M-YTaO4 (C2/c), Pd substituting for Ta, 1 in 4 by vdW-DF-cx (remark: doubtful: it includes the strain energy of another functional's geometry) -> ΔE_sub 11.08 eV
zirconium tritelluride (P21/m, no. 11), tellurium-site phosphorus (P_Te) (site 3 of 3), 1-in-24 replacement by PET-OMat-S (machine-learned potential) (remark: doubtful: it includes the strain energy of another functional's geometry) -> ΔE_sub 1.55 eV
Ba3O7Sr4 (Immm, no. 71), oxygen-site phosphorus (P_O) (site 4 of 4), 1-in-14 replacement by AM05 (remark: doubtful: it includes the strain energy of another functional's geometry) -> ΔE_sub 5.55 eV
nevskite (bismuth monoselenide) (P-3m1, no. 164), bismuth-site niobium (Nb_Bi) (site 1 of 3), 1-in-18 replacement by rVV10 -> ΔE_sub 0.38 eV